Calculated properties

Ag₂ZnCoF₆ (P2₁/c) by r²SCAN+U -> electron density-of-states effective mass 0.45 mₑ, effective conduction band density of states (300 K) 7.6e+18 cm^-3, E(next same-spin CB) − E(lowest CB) 1.79 eV, m*_DOS,h 21 mₑ, hole effective density of states (Nv) at 300 K 2.4e+21 cm^-3, energy offset ΔE to the next same-spin valence band 0.00 eV
AgAsSe (P2₁) by DFT (r2SCAN) -> CIE 1976 lightness 68, colour parameter a* 2, b* coordinate in CIELAB colour space -5, C* (CIELAB color) 5